DFT results

r2SCAN gives the (110) orthorhombic PdCo surface (Pmmm) (6.4 Å slab) a net magnetization of 1.2 μ_B/atom.
LDA gives hexagonal NiPtFe<sub>6</sub> (P-6m2) a net magnetization of 2.1 μ_B/atom.